Calculated properties

[r²SCAN] amorphous phase of In-Ga-Zn-O with 4:1:1 cation stoichiometry, O atom (bonded to 4 In; 2.64 Å from the defect) at interstitial H (charge -1; as H on metal; nearest metals Zn at 1.7 Å, In at 2.3 Å, In at 2.4 Å, In at 2.5 Å and In at 3.0 Å) (remark: not checked against measurements; a learned potential made the glass; usually not the lowest form at this charge; includes a lasting rearrangement of the glass; without the cell's charged background, about 0.2 eV higher per unit of positive charge; with the core hole its sign may differ): O 1s binding energy shift in the initial-state approximation, relative to the O mean in the pristine film = 0.70 eV, O 1s binding energy shift without final-state effects, relative to the same atom in the absence of the defect = 0.46 eV
[r²SCAN] Ti-for-Ta substitution in amorphous Ta50N32O18, average over sites (remark: a learned potential made the glass): Bader partial charge of titanium = 1.51 e, atoms-in-molecules (AIM) volume of Ti = 9.4 Å³, atomic magnetic moment of Ti = 0.0 Bohr magnetons, nearest-neighbor distance of Ti = 2.01 Å
[scalar-relativistic r2SCAN] pair of neutral Mg and Co atoms in vacuum, classical trajectories on the repulsive branch of the lowest potential curve found, at the stated c.m. energy (remark: not checked against measurements): diffusion cross-section Q⁽¹⁾ at E = 100 eV = 2.78 Å², diffusion cross-section Q⁽¹⁾ at E = 300 eV = 1.63 Å², diffusion cross-section Q⁽¹⁾ at E = 1000 eV = 0.763 Å², diffusion cross-section Q⁽¹⁾ at E = 3000 eV = 0.351 Å²
[r2SCAN with HSE06 band edges] tetragonal PbTiO3 in P4mm, interstitial C (remark: a lower state may be missing): zero-phonon line (ZPL) for hole capture at q = 0 = 1.86 eV, Franck–Condon relaxation energy on hole trapping by the 0 charge state = 1.05 eV, mean phonon energy of the q → q + 1 hole-capture transition with q = 0 = 64 meV, classical barrier ΔEb for non-radiative hole capture in the 0 charge state = 0.16 eV, FWHM at 300 K of the luminescence from hole capture by a centre of charge 0 = 0.66 eV
[HSE06] cubic C in Fd-3m, Zr_{C}, charge-neutral (remark: from a small supercell, whose images affect the defect strongly): shortest Zr–C distance around Zr (×3) = 1.87 Å, stretching force constant between zirconium and each of its 3 nearest carbon atoms = 36.5 eV/Å², 4th shortest Zr–C interatomic distance = 2.11 Å, bond-stretching force constant k between Zr and its 4th closest C atom = 17.7 eV/Å²
[ωB97M-V//ωB97X-D3(BJ)] gaseous RuH2F2⁻, doublet, anion of: difluorodihydridoruthenium: ΔE_elec (quartet − doublet) = 0.34 eV
[RPBE//rev-vdW-DF2] bond-breaking step Rh(CH2CHCH2)3* → Rh(CH2CHCH2)2(CH2CHCH)* + H* on oxygen-precovered rhodium (111), 5.1 O nm⁻², 1.57 nm² surface supercell: ETS(covered) − ETS(clean), both relative to the gas phase = 0.24 eV
[r2SCAN + SOC + a Boltzmann size-effect model] Heusler LuCu2In in Fm-3m, averaged over orientations, single crystal with fully diffuse surfaces (remark: not checked against measurements; its bulk resistivity comes from a calculation that missed its lab check): electrical resistivity as a 5 nm thin film at 295 K = 28.1 uOhm cm, electrical resistivity as a 10 nm thin film at 295 K = 21.3 uOhm cm, electrical resistivity as a 20 nm thin film at 295 K = 17.6 uOhm cm, electrical resistivity as a 50 nm thin film at 295 K = 15.5 uOhm cm